Crystal & Space group & System & Functional & Result \\
\hline
Mg4Au3 & No. 69 & - & r²SCAN & lattice parameter along the a axis 5.000 Å; lattice constant b 5.003 Å; cell parameter along the c axis 20.71 Å; density ρ 8.822 g/cc; avg. NN distance r_NN 2.777 Å; average distance between Mg and its 10 nearest neighbours 2.937 Å \\
SnHfSe2Te2 & No. 12 & - & PBEsol & lattice parameter along the a axis 14.29 Å; lattice constant b 3.805 Å; cell parameter along the c axis 7.114 Å; density ρ 7.029 g/cc; avg. NN distance r_NN 2.774 Å; β (conventional cell) 119.8 deg \\
Ga2AlN2P & Imm2 & - & HSE06 & lattice parameter along the a axis 3.388 Å; lattice constant b 10.13 Å; cell parameter along the c axis 4.789 Å \\
Ga4Pt5Ba2 & No. 69 & Cd at the Ga position, 1 in every 12 substituted & r²SCAN & lattice parameter along the a axis 5.800 Å; lattice constant b 10.27 Å; cell parameter along the c axis 15.39 Å; average distance from the impurity site to the 5 nearest atoms 2.735 Å; ΔV_atom/V_atom 0.883 % \\